Calculated properties

half-Heusler TiNiSn [F-43m], neutral Sn vacancy, Sn-rich
functional: DFT (r2SCAN)
formation energy before geometry optimization: 5.12 eV
total moment difference (final − initial): 0.0 Bohr magnetons